Calculated properties

formula  space group  theory  electron density of states mass [m_e]  effective density of conduction states at 300 K [per cm³]  distance to the next conduction band [eV]  hole mass [m_e]  hole density of states mass [m_e]  effective density of valence states at 300 K [per cm³]
Sr<sub>5</sub>CrN<sub>5</sub>  C2/m, No. 12  r2SCAN  1.4  4.3e+19  0.63  1.3  3.0  1.3e+20